Pb(NH$_3$)$_2$Br$_2$ (C2/m); r2SCAN+rVV10; EFG V$_{zz}$ (Pb): -12.0 ×10²¹ V/m²; EFG asymmetry parameter η at the Pb site: 0.45; EFG V$_{zz}$ (N): -6.51 ×10²¹ V/m²; EFG asymmetry parameter η at the N site: 0.03; abs(C$_Q$) for N: 3.22 MHz; highest N NQR frequency: 2.44 MHz
La2Pd6AsP (Pmmn); r2SCAN meta-GGA; Bader partial charge averaged over La sites: 1.68 e; Bader partial charge averaged over Pd sites: -0.45 e; Bader partial charge averaged over As sites: -0.38 e; Bader partial charge averaged over P sites: -0.25 e
C$_6$H$_6$N$_6$O$_3$ (P2$_1$/m); r2SCAN+rVV10; 2p-projected electron count per C site in the occupied bands: 2.6; band center ε_2p − E$_{VBM}$ of occupied C states: -4.65 eV; 1s-projected electron count per H site in the occupied bands: 0.6; band center ε_1s − E$_{VBM}$ of occupied H states: -4.08 eV; 2p-projected electron count per O site in the occupied bands: 4.0; band center ε_2p − E$_{VBM}$ of occupied O states: -4.36 eV
Ba4SiI3 (P2/c); r2SCAN+rVV10; N_5d(E$_F$) of Ba in states/(eV·Ba atom): 0.61; N_3p(E$_F$) of Si in states/(eV·Si atom): 0.12; N_5p(E$_F$) of I in states/(eV·I atom): 0.026